Ti$_2$FeNi$_9$ (space group P4/mmm) by PET-OMat-S (machine-learned potential) -> bulk modulus B$_0$ 189 GPa
CdZn3S2Se2 (space group Cmm2), on the lattice of PbZn3S2Se2 by MACE-MPA-0 (machine-learned potential) -> bulk modulus B$_0$ 38 GPa
Ru$_2$CoAgAl$_6$ (space group Amm2) by PET-OMat-S (machine-learned potential) -> bulk modulus B$_0$ 146 GPa
Mn2Fe3Ni3 (space group R-3m) by MEAM (force field) -> bulk modulus B$_0$ 169 GPa